Computed values

HSE06 gives a hydrogen-on-oxygen substitution in alpha-beryllia (charge state +1) an on-site force constant of H (softest direction) of 3.9 eV/Å², an on-site force constant of H (intermediate direction) of 4.5 eV/Å² and an on-site force constant of H (stiffest direction) of 4.5 eV/Å².